DFT results

Crystal & Case & Functional & Remark & Result \\
\hline
indium gallium oxide (amorphous, 2 In per 1 Ga) & O atom (bonded to 1 In and 2 Ga; 2.79 Å from the defect) at interstitial H (charge -1; as a hydroxyl; nearest metals Ga at 2.4 Å, In at 2.7 Å, In at 2.8 Å, Ga at 2.8 Å and In at 3.0 Å) & LAK on r2SCAN geometries & such values missed their lab check; a learned potential made the glass; it may ionize in a larger cell; metals trap two of the electrons, and in HSE06 such forms are almost never as stable as charge +1; the sign means little, as η is near 1 & quadrupole coupling C_Q of ¹⁷O 4.12 MHz \\
indium gallium oxide (amorphous, 1 In per 5 Ga) & O atom (bonded to 1 In and 3 Ga; to 3 Ga without the defect; 3.33 Å from the defect) at an O vacancy (charge +2; the missing O was bonded to 3 Ga; nearest metals Ga at 1.8 Å, Ga at 2.3 Å, Ga at 2.4 Å, Ga at 2.5 Å and In at 3.5 Å) & LAK on r2SCAN geometries & such values missed their lab check; a learned potential made the glass & quadrupole coupling C_Q of ¹⁷O 2.26 MHz \\
a-InGaZnO$_{4}$ model prepared by cooling at 3 K/ps & O atom (bonded to 1 In and 2 Ga; 2.87 Å from the defect) at an O vacancy (charge +2; the missing O was bonded to 1 In and 1 Ga; nearest metals In at 2.3 Å, Zn at 2.9 Å, Ga at 3.1 Å, In at 3.2 Å and In at 3.3 Å) & LAK on r2SCAN geometries & such values missed their lab check; a learned potential made the glass; includes a lasting rearrangement of the glass & quadrupole coupling C_Q of ¹⁷O 4.84 MHz \\
amorphous phase of In-Ga-Zn-O with 1:3:6 cation stoichiometry & O atom (bonded to 4 Zn; 2.73 Å from the defect) at an O vacancy (charge +2; the missing O was bonded to 1 Ga and 3 Zn; nearest metals Zn at 1.7 Å, Ga at 2.3 Å, Ga at 2.6 Å, Zn at 2.8 Å and Zn at 2.8 Å) & r²SCAN & such values missed their lab check; a learned potential made the glass; includes a lasting rearrangement of the glass & quadrupole coupling C_Q of ¹⁷O -1.51 MHz; field-gradient asymmetry η 0.87 \\